Calculated properties

r2SCAN+rVV10 predicts that a β-Ga₂O₃ film (C2/m phase, (100) orientation, free-standing, 6 cation layers) (indexed on a 12.2 × 3.0 × 5.8 Å cell, 2×1 cell, bare, doped with 1 In for Ga per 35 Å² cell, dopants in the middle layers) (remark: not checked against measurements; the k-mesh can miss a band edge) has an ionisation energy on the higher-vacuum-level side of 7.35 eV, a lower of the two faces' vacuum levels minus the valence band edge energy of 7.20 eV, a χ (face with higher E_vac) of 4.58 eV, an electron affinity relative to the lower of the film's two vacuum levels of 4.43 eV and a calculated band gap (counting any surface states) of 2.8 eV. TASK predicts that near-interface V_O in a Hf₀.₅Zr₀.₅O₂/SiO₂/Si(001) heterostructure (4.6 Å into the amorphous Hf0.5Zr0.5O2 from interface 2, the first interface of SiO2 with Hf0.5Zr0.5O2, at a site bonded to 2 Hf + 1 Zr) (remark: one site in one model; the glass itself may hold the carrier; a nearby site is lower; a lower state of another sort isn't counted; not converged with the cell's size; a lower structure may be missing; the same calculation in HSE06 missed its lab check) has an E(+2/0) − EV, with EV of Si of 0.94 eV.